Computed values

compound  symmetry  system  method  remark  result
Sr2Cu3O5  Cmmm  -2% biaxial strain in the (010) plane  DFT-PBEsol  -  density of states N(E) averaged over approximately E_F ± 0.2 eV 0.305 states/eV per atom; strain energy per atom 5.742 meV atom⁻¹; mean in-plane normal stress in the tension-positive convention -3.648 GPa
monoclinic yttrium copper oxide Y4CuO7  C2/m  -  TM  -  calculated E_gap 0.00 eV
monoclinic Tl2SnF2Cl4  C2/m  (001)-plane biaxial strain: -1%  rev-vdW-DF2  -  calculated minimum direct band gap 3.043 eV
Li4Cl2IBr  I-4  -  DFT (r2SCAN)  -  electron effective mass 0.48 m_0
monoclinic zirconium chromium niobium carbide ZrCrNb2C4  C2/m  -  DFT-PBEsol  -  mean Zr-site bond distance (CN = 6) 2.261 Å
antiperovskite Sc3InN  Pm-3m  [001] axis strained uniaxially by +0.5%  mBEEF  -  reflectance at 589 nm 45.50 %; 589 nm refractive index 3.699; k at 589 nm 2.251; 193 nm refractive index 1.132; k at 193 nm 2.040
monoclinic barium phosphide BaP3  P2_1/c  -  hybrid DFT (HSE06)  doubtful: it includes the strain energy of another functional's geometry  heat of formation -0.77 eV/atom
hexagonal lutetium trifluoride  P6_3/m  -  DFT (r2SCAN)  -  bulk modulus B_0 85 GPa